DFT results

According to r²SCAN+rVV10, Hg2UO4 (space group R-3m) has a V/N of 16.0 A^3/atom.